Calculated properties

monoclinic CsAsSe2 (P21/c, monoclinic) by r²SCAN → formation energy -0.76 eV/atom
tetragonal Ta3Ge (P42/n, tetragonal) by r²SCAN → bulk modulus 213 GPa